CsCl-type CuTi by RPBE -> density of electronic states g(E) within roughly 0.2 eV on either side of the Fermi level 0.738 states/eV per atom, average Fermi velocity 3.118 10⁵ m/s, spin polarisation near the Fermi level -3.99 %, maximum atom-resolved spin moment 0.744 μB
hcp Cu, +1.6% biaxial strain in the (0001) plane by PBEsol -> density of electronic states g(E) within roughly 0.2 eV on either side of the Fermi level 0.320 states/eV per atom, average Fermi velocity 9.987 10⁵ m/s, strain energy per atom 5.049 meV atom⁻¹
monoclinic PdNi$_{3}$GeSi$_{3}$ [Pm], -0.75% biaxial strain in the (100) plane by PW91 -> density of electronic states g(E) within roughly 0.2 eV on either side of the Fermi level 0.268 states/eV per atom
trigonal CrMnPGe [P3m1] by PBEsol (remark: not the ground state) -> density of electronic states g(E) within roughly 0.2 eV on either side of the Fermi level 0.913 states/eV per atom, average Fermi velocity 1.940 10⁵ m/s, spin polarisation near the Fermi level 46.91 %, maximum atom-resolved spin moment 1.053 μB
orthorhombic Ag$_{2}$FBr [Amm2], at 8 GPa by AM05 -> density of electronic states g(E) within roughly 0.2 eV on either side of the Fermi level 0.030 states/eV per atom
monoclinic NiCoSi$_{2}$ [P2$_{1}$] by PBE -> density of electronic states g(E) within roughly 0.2 eV on either side of the Fermi level 0.418 states/eV per atom
orthorhombic TiMoIrAg [Pmm2] by rSCAN -> density of electronic states g(E) within roughly 0.2 eV on either side of the Fermi level 0.876 states/eV per atom, average Fermi velocity 2.985 10⁵ m/s
Fe3Sb [Pm-3m] by PBE -> density of electronic states g(E) within roughly 0.2 eV on either side of the Fermi level 0.861 states/eV per atom, average Fermi velocity 3.204 10⁵ m/s, spin polarisation near the Fermi level -40.66 %, maximum atom-resolved spin moment 2.501 μB
orthorhombic Cu$_{3}$Al [Pmmm] by r2SCAN -> density of electronic states g(E) within roughly 0.2 eV on either side of the Fermi level 0.267 states/eV per atom, average Fermi velocity 10.65 10⁵ m/s
CuZr [Pm-3m] by revPBE -> density of electronic states g(E) within roughly 0.2 eV on either side of the Fermi level 1.419 states/eV per atom, average Fermi velocity 2.890 10⁵ m/s, maximum atom-resolved spin moment 0.000 μB
tetragonal ordered Ta$_{0.5}$Nb$_{0.5}$Al$_{3}$ [P4/mmm], -0.5% biaxial strain in the (001) plane by PBEsol -> density of electronic states g(E) within roughly 0.2 eV on either side of the Fermi level 0.131 states/eV per atom, strain energy per atom 0.910 meV atom⁻¹, ⟨σ$_{∥}$⟩ (tension positive) -1.765 GPa
La2PdNiGa4 [Amm2], +1% uniaxial strain along [010], other dimensions held by revPBE -> density of electronic states g(E) within roughly 0.2 eV on either side of the Fermi level 0.692 states/eV per atom, strain energy per atom 1.082 meV atom⁻¹, uniaxial normal stress (compression negative) 1.374 GPa